| compound | space group | system | functional | remark | result |
|---|---|---|---|---|---|
| clean (0001) surface of cobalt | - | surface Co atom (bonded to 9 Co, and to 2 C and Mo of the adsorbate; 0.3 Å above the adsorbate-free surface's top heavy atom) beside intact adsorbed Mo(C6H6)2, adsorption density 1.19 nm⁻² | r2SCAN ΔSCF on r2SCAN+rVV10 geometries | its lab check passed, but had no case like this; partly dissociated, with a bond stretched by over 18%; about the mean of a spin-split line | Co 2p3/2 CLS relative to the substrate component -0.09 eV; initial-state contribution to the substrate-referenced cobalt 2p3/2 binding-energy shift -0.08 eV; screening component of the substrate-referenced cobalt 2p3/2 binding-energy shift -0.01 eV |
| shorted FeCAP made of (001)-oriented Pca21 HfO2 and W(110) electrodes | - | 8 cation planes thick, bcc W strained to fit the film, abrupt single-domain model, polarization counted from cubic fluorite, with 1/2 O added and 1/2 H added for each outermost cation at its top interface | r2SCAN+rVV10 | not checked against measurements | difference in average electron barrier height of the two interfaces (polarization up minus down) -0.27 eV; energy asymmetry between the polar states, E(Pup) − E(P_down) 0.06 J/m²; bias VTE on the top electrode for degenerate ±P states (linear approximation) -0.06 V |
| (111) face of bare aluminum | - | ordered monolayer of the carboxylic acid C13H23F3O2 (R-COOH → RCOO* + ½ H2, R = 12,12,12-trifluorododecyl), 4.84 molecules/nm², 1 per cell | BEEF-vdW on rev-vdW-DF2 geometries | not checked against measurements; a thicker slab binds a little more weakly | energy change per molecule on reaction of the gas with the uncoated surface (negative if energy is released) -2.34 eV |
| MoCl5 adsorbed on amorphous Al2O3 with 7.2 F per nm² | - | coverage 0.90 per nm², reacted: split into MoCl4 (on Al and O) and Cl (on Al), 1 Mo-Cl bond opened | RPBE-D3//r2SCAN+rVV10 | not checked against measurements; one small patch, and a learned potential made the glass; the surface is metastable, as it has a lower form; other products may be lower | reactive adsorption energy E_ads vs. gas-phase adsorbate (more negative = stronger binding) -1.75 eV |
| amorphous In-Ga-Zn-O (In:Ga:Zn = 2:1:1) | - | In atom (neighbours O at 2.06 and 2.10 Å; H at 2.04 Å; nearest metal Zn at 3.03 Å; 2.04 Å from the defect) with the most spin in its sphere at an O vacancy holding one H (charge 0; as H on metal; the missing O was bonded to 1 In, 1 Ga and 1 Zn; nearest metals Ga at 1.7 Å, Zn at 1.9 Å, In at 2.5 Å, In at 3.7 Å and In at 3.9 Å) | LAK on r2SCAN geometries | not checked against measurements; a learned potential made the glass; it may ionize in a larger cell; the isotropic part lacks core polarization; this form is never the stable one in HSE06 | isotropic hyperfine interaction with the indium-115 nucleus 7671 MHz; ¹¹⁵In hyperfine interaction along the principal axis of weakest coupling 7579 MHz; A_mid(¹¹⁵In) (hyperfine principal value of intermediate magnitude) 7580 MHz; largest-magnitude principal value of the ¹¹⁵In hyperfine tensor 7854 MHz |
| molybdenum | Im-3m | Br randomly substituted for Mo, c = 3.0/100 per lattice site | GGA-PBEsol | - | closest Br···Br contact 3.00 Å; shortest Br–Mo distance 2.54 Å; closest Mo···Mo contact 2.62 Å |
| addition channel of the gas-phase OsO4 + HF reaction leading to OsO3(OH)F | - | - | ωB97M-V//ωB97X-D3(BJ) | not checked against measurements | enthalpy of reaction at 298 K 54.3 kJ/mol; Gibbs free energy change for the reaction at 100 °C and 1 bar 100.9 kJ/mol; Gibbs free energy change for the reaction at 200 °C and 1 bar 113.5 kJ/mol; Gibbs free energy change for the reaction at 300 °C and 1 bar 126.1 kJ/mol; Gibbs free energy change for the reaction at 400 °C and 1 bar 138.6 kJ/mol |
| amorphous In-Ga-Zn-O (In:Ga:Zn = 1:2:1) | - | O atom (neighbours Ga at 1.83 Å (which has 4 O), Ga at 1.85 Å (5 O), Zn at 1.97 Å (4 O), Ga at 2.31 Å (4 O); 3.03 Å from the defect) at an O vacancy (charge 0; the missing O was bonded to 1 In and 2 Ga; nearest metals Ga at 1.5 Å, Ga at 1.6 Å, In at 2.3 Å, Zn at 2.9 Å and Zn at 2.9 Å) | LAK with a full core hole on r2SCAN geometries | such values missed their lab check; a learned potential made the glass | change in oxygen K-edge X-ray absorption onset energy from that of the same atom without the defect -0.33 eV; defect-induced shift of the same atom's O K-edge absorption centroid 0.09 eV |
| one Sn atom on free-standing monolayer 1H-MoS2 with Re in place of one Mo | - | - | RPBE on r2SCAN+rVV10 geometries | the same calculation in r2SCAN+rVV10 missed its lab check | energy of the transition state for crossing the sheet, with the free atom as zero 4.88 eV; transition-state energy for passing through the sheet, relative to an adatom on the pristine sheet 5.52 eV |
| amorphous Ga-Zn oxide (Ga:Zn = 1:5) | - | O atom (bonded to 1 Ga and 2 Zn; 2.10 Å from the defect) at interstitial H (charge -1; as a hydroxyl; nearest metals Zn at 2.3 Å, Zn at 2.5 Å, Zn at 2.8 Å, Zn at 3.0 Å and Zn at 3.4 Å) | r²SCAN | not checked against measurements; a learned potential made the glass; metals trap two of the electrons, and in HSE06 such forms are almost never as stable as charge +1; includes a lasting rearrangement of the glass; without the cell's charged background, about 0.2 eV higher per unit of positive charge; with the core hole its sign may differ | initial-state oxygen 1s core-electron binding energy minus its mean value in the film without defects -0.39 eV; initial-state oxygen 1s core-electron binding energy minus that of the same atom without the defect 0.02 eV |
| hexagonal La2O3 | P-3m1 | Al on La's site next to Sr on La's site, charge -1, C1 but nearly Cs symmetry, local vibrational mode: the 3rd highest of 4 | PBEsol at r2SCAN's lattice | its lab check passed, but had no case like this | ν_harm 637 cm^-1 |
| intermediate of the gas-phase ligand exchange Ir(acac)(cod) + SiH(CH3)3 → IrH(cod) + Si(CH3)3(OC(CH3)(CHC(CH3)(O))) | - | singlet, whose only reacting bonds are the old Ir-O and the new Ir-H; acac: acetylacetonate, cod: 1,5-cyclooctadiene | ωB97X-D3(BJ) | - | Si–O distance (bond formed in the reaction) 3.14 Å; Si-O MBO (bond formed on reaction) 0.00 |
| Cu2O | Pn-3m | Cl on O's site, net spin 1 μB at charge 0 and 0 μB at charge -1, in a metastable form at charge -1 | HSE06 | it has rearranged away from the named sites; one charge is never the lowest (negative U); such values missed their lab check | Franck–Condon shift dFC in charge state 0, from the geometry of charge state -1 0.26 eV; Huang–Rhys factor in charge state 0, starting from the geometry of charge state -1 18; effective vibrational quantum ħΩ at charge 0 along the generalized coordinate Q between charge states 0 and -1 13 meV; Franck–Condon shift dFC in charge state -1, from the geometry of charge state 0 0.24 eV; Huang–Rhys factor in charge state -1, starting from the geometry of charge state 0 20; effective vibrational quantum ħΩ at charge -1 along the generalized coordinate Q between charge states 0 and -1 11 meV |
| V_Si near the interface of SiO2 on polar 4H-SiC surfaces (interface model 3) | - | interface 1: SiO2 on the (0001) Si-polar face of 4H-SiC, site 3.2 Å into the 4H-SiC, 4 C neighbours | HSE06 | one site in one model; the defect moves or rebonds away from this site | M_tot (spin) for charge state +1 1 μB; minimum C–C distance across the vacancy (q = +1) 1.56 Å; largest local magnetic moment by Hirshfeld analysis, on C, charge state +1 0.48 μB |
| gaseous SeCl(OiPr) | - | name: chloro(isopropoxo)selenium | G0W0@ωB97X-D3(BJ)//ωB97X-D3(BJ) | not checked against measurements | ionisation energy of occupied level 13, counted from the highest, degenerate levels grouped 21.5 eV; ionisation energy of occupied level 14, counted from the highest, degenerate levels grouped 22.9 eV; ionisation energy of occupied level 15, counted from the highest, degenerate levels grouped 25.0 eV; ionisation energy of occupied level 16, counted from the highest, degenerate levels grouped 25.9 eV; ionisation energy of occupied level 17, counted from the highest, degenerate levels grouped 31.7 eV |
| β-Si3N4(0001) slab whose surface carries 6.0 F atoms and 6.0 NH species per nm² | - | etch step (*N)2(*NH)SiF + Cl(g) → (*N)2SiClF + *NH• (Cl• breaking the Si-N back bond (to *NH), from the Si side), surface area of 1.50 nm² per cell | HSE06-D3(BJ)//r2SCAN+rVV10 | not checked against measurements; other bonds change too; without the halogen atom's spin-orbit coupling | energy change from the separated reactants to the product 3.57 eV |
| α-cristobalite SiO2(101) surface with 4.9 single silanol groups per nm² | - | band of the umbrella of CH3 bonded to Si (3 modes per cell) at the reacting site before the step O-SiMe3* + HfCl4 → O-HfCl3* + SiMe3Cl (earlier: SiMe3(NMe2) binds at O-H and loses NMe2 as HNMe2), in-plane cell area of 1.6 nm² | rev-vdW-DF2 | not checked against measurements | infrared intensity per cell for polarization perpendicular to the surface 17 km/mol |
| wurtzite aluminium nitride | - | pair made of Y substituting for Al and a N-site vacancy, charge 0, spin 1/2, about Cs symmetry, nucleus: Al with 3 N at 1.87 to 1.92 Å, 2.93 Å from the atom with the most spin | HSE06 | the isotropic part lacks core polarization | isotropic ²⁷Al HFCC 272 MHz; ²⁷Al dipolar hyperfine coupling b (A∥ = a_iso + 2b) 24.3 MHz |
| InP | F-43m | As on In's site at the P core of the 90° Shockley partial, Burgers vector 1/6⟨112⟩, line along ⟨110⟩, glide plane (111), core structure: glide set, with the double-period reconstruction, one defect per 16.7 Å of line | r²SCAN | not checked against measurements | ε(0/-2) − E_VBM,bulk at the core 0.82 eV; charge transition level ε(+2/+1) in the bulk, relative to the VBM 0.32 eV; charge transition level ε(+1/0) in the bulk, relative to the VBM 0.64 eV |
| rhombohedral perovskite lanthanum aluminium oxide | - | Ga substituting for La | r2SCAN with HSE06 band edges | such peaks were too low in GaN | peak photon energy emitted if hole capture by the -2 charge state is radiative 1.55 eV |
| wurtzite beryllium monoxide | P63mc | pair made of Li substituting for Be and an O-site vacancy, charge state +1 | r²SCAN | - | mean Bader charge per atom for 2 Be atoms lying 3.4 Å from the defect center 1.72 e; mean Bader charge per atom for 2 O atoms lying 3.4 Å from the defect center -1.73 e; Bader charge of one O atom 4.6 Å from the defect center -1.73 e |
| reaction Ru(dmbd)(CO)3* → Ru(dmbd)(CO)2* + CO* on Ru(0001) precovered with 7.5 NH per nm² | - | 1.59 nm² cell, dmbd: 2,3-dimethylbutadiene | optB88-vdW//rev-vdW-DF2 | the same calculation in rev-vdW-DF2 missed its lab check on clean surfaces' barriers; the layer has a lower arrangement that the search missed | transition-state energy relative to the gas-phase reactant -2.59 eV; change in apparent activation energy relative to the clean surface, both measured from the gas phase 0.77 eV |
| Mg-Ti co-doped h-BN-like AlN (16.7% Mg, 16.7% Ti of cation sites), constrained to be planar | - | in-plane lattice fixed to that of wurtzite (0001) at -2% biaxial strain, one Al32Mg8Ti8N48 special quasirandom structure | r2SCAN+rVV10 | - | cell volume divided by the number of cation sites 19.03 Å^3; axial ratio c/a 1.444; average in-plane stress (positive = tensile, negative = compressive) -44.3 GPa |
| bare monoclinic HfO2(-111) | - | reaction AlCl3 → AlCl2* + Cl* (dissociative adsorption), in-plane supercell area of 1.31 nm² | HSE06-D3(BJ)//r2SCAN+rVV10 | r2SCAN+rVV10 missed its lab check on barriers; a higher saddle may lie on the way; the saddle covers only a later part of the step; the saddle covers only part of the step | energy barrier in the reverse direction 0.40 eV |
| an extra Cl atom in amorphous W4N | - | in one cell, at the most stable site, with nearby atoms W 2.39, W 2.43, W 2.53, W 2.54, W 2.55, W 2.61, W 2.95 Å away, without zero-point energy | PBEsol on rescaled r2SCAN geometries | not checked against measurements; a most stable site has a host atom moved to another place, and a lower one may have been missed; a learned potential made the glass | solution energy per atom at the most stable site relative to Cl2 gas 0.67 eV |
| monoclinic zirconium(IV) oxide | P21/c | Ru substituting for Zr, charge -1, spin 1/2, about C1 symmetry, nucleus: O with 3 Zr at 2.09 to 2.15 Å, 2.72 Å from the atom with the most spin | PBEsol on HSE06 geometries | - | isotropic hyperfine parameter a for ¹⁷O -23.0 MHz; ¹⁷O anisotropic HFCC A_aniso (A∥ = A_iso + 2A_aniso) -7.07 MHz; oxygen-17 quadrupole coupling constant (QCC) 1.01 MHz; spin-up minus spin-down electron count in the atom's Voronoi cell 0.051 electrons |
| 2H-moly disulfide | - | S-site vacancy, net spin moment: 0 μB for charge 0, 1 μB for charge -1 | HISS | may be a broken-symmetry spin state; this method missed its lab check | (0/-) thermodynamic transition level above the valence band edge 0.53 eV; (0/-) thermodynamic transition level below the conduction band edge 0.80 eV |
| B-Nb2O5 | C2/c | interstitial N, in the growth that favours it most, with chemical potentials relative to the elements of -1.03 eV for N | r2SCAN with HSE06 band edges | a lower state may be missing; not checked against measurements | charge-state +4 formation energy (EF at the VB maximum) -3.28 eV; charge-state +3 formation energy (EF at the VB maximum) -2.10 eV; charge-state +2 formation energy (EF at the VB maximum) 0.58 eV; charge-state 0 formation energy (EF at the VB maximum) 5.06 eV; charge-state -1 formation energy (EF at the VB maximum) 7.99 eV; charge-state -2 formation energy (EF at the VB maximum) 12.31 eV |
| gas-phase abstraction Pt(CH3)3Cp + NH2 → Pt(CH2)(CH3)2Cp + NH3 | - | - | ωB97M-V//ωB97X-D3(BJ) | - | Eckart-barrier tunneling enhancement factor at the highest saddle point at 100 °C 6.6; Eckart-barrier tunneling enhancement factor at the highest saddle point at 200 °C 3.2; Eckart-barrier tunneling enhancement factor at the highest saddle point at 300 °C 2.2; Eckart-barrier tunneling enhancement factor at the highest saddle point at 400 °C 1.8 |
| one O atom on free-standing monolayer h-BN with a four-atom hole (one N and its three neighbours) whose 6 rim atoms are replaced by O | - | at the landing position | r2SCAN+rVV10 | bonds of the sheet break open | total m_spin 0.00 μB |
| amorphous In-Ga-Zn oxide (In:Ga:Zn = 2:1:3) | - | O atom (neighbours Zn at 1.83 Å (which has 3 O), Zn at 1.96 Å (4 O), Zn at 2.02 Å (4 O), In at 2.40 Å (6 O); 2.82 Å from the defect) at an O vacancy (charge +2; the missing O was bonded to 1 Ga and 3 Zn; nearest metals Zn at 2.2 Å, Ga at 2.2 Å, Zn at 2.2 Å, Zn at 2.6 Å and Ga at 3.2 Å) | LAK with a full core hole on r2SCAN geometries | such values missed their lab check; a learned potential made the glass; includes a lasting rearrangement of the glass | change in oxygen K-edge X-ray absorption onset energy from that of the same atom without the defect -0.14 eV; defect-induced shift of the same atom's O K-edge absorption centroid 0.03 eV |
| reactant complex of the gas-phase ligand exchange MoO2(acac)2 + Al(CH3)2Cl → MoO2(acac)Cl + Al(acac)(CH3)2 | - | singlet; acac: acetylacetonate | ωB97X-V | - | molybdenum–oxygen distance for the bond that the reaction cleaves 1.94 Å; MBO(Mo–O) for the bond broken during the reaction 1.13; aluminum–chlorine distance for the bond that the reaction cleaves 2.19 Å; MBO(Al–Cl) for the bond broken during the reaction 0.91; Mo–Cl distance (bond formed in the reaction) 4.26 Å; Mo-Cl MBO (bond formed on reaction) 0.00 |